InBiTe in Pnma, (010) surface, 6.7 Å film by HSE06 → CBM depth below vacuum 3.79 eV